Computed values

We ran rev-vdW-DF2 on the reaction CH3C* + O* → CH2C* + OH* on Rh(211) (remark: this method missed its lab check) and found that its energy barrier measured from the isolated adsorbed reactants is 0.82 eV. When the surface reaction HCOOH* + O* ⟶ HCOO* + OH* on the Mo(321) slab is calculated with optB88-vdW//rev-vdW-DF2 (remark: the same calculation in rev-vdW-DF2 missed its lab check), the energy barrier measured from the isolated adsorbed reactants is 0.17 eV. When the surface reaction CH3CH2OH* + Cl* ⟶ CH3CH2O* + HCl* on the Ru(0001) slab is calculated with optB88-vdW//rev-vdW-DF2 (remark: the same calculation in rev-vdW-DF2 missed its lab check), the energy barrier measured from the isolated adsorbed reactants is 1.77 eV. When the surface reaction CH2C(O)O* + O* ⟶ CHC(O)O* + OH* on the Ir(111) slab is calculated with r2SCAN+rVV10//rev-vdW-DF2 (remark: the same calculation in rev-vdW-DF2 missed its lab check), the energy barrier measured from the isolated adsorbed reactants is 1.65 eV.